Crystal	Symmetry	Case	Method	Result
β-GaSe	P63/mmc	Nb substituting for Ga, 1 in 16	r2SCAN+D3(BJ)	a 3.775 Å; unit-cell edge length c 16.05 Å; average distance from the dopant site to its 4 nearest neighbors 2.531 Å; per-atom volume change ΔV/V_0 1.132 %
two-layer pseudowollastonite (CaSiO3)	C2/c	Se substituting for Si (site 1 of 2), 1 in 6	DFT-HSE06	a 11.81 Å; b lattice parameter 6.691 Å; unit-cell edge length c 10.89 Å; average distance from the dopant site to its 4 nearest neighbors 1.802 Å; per-atom volume change ΔV/V_0 0.726 %